HCOO adsorbed on Ru(0001) precovered with 1.3 chd per nm², 1.59 nm² cell, chd: 1,3-cyclohexadiene by RPBE//rev-vdW-DF2 (remark: the same calculation in rev-vdW-DF2 missed its lab check on clean surfaces; the search may have missed a lower arrangement of the layer) → energy of formation from H2O(g), CH4(g) and H2(g) 1.63 eV
amorphous gallium zinc oxide (2:1 Ga:Zn) with one O replaced by Cl, on an O site originally bonded to Ga (1.94 Å), Zn (1.97 Å), Zn (1.98 Å), Ga (2.13 Å), EF at the CBM, referenced to ½Cl2 and ½O2 by r²SCAN (remark: a learned potential made the glass; not checked against measurements; one site in one model) → energy of formation for charge state +1 1.82 eV, energy of formation for charge state -1 2.76 eV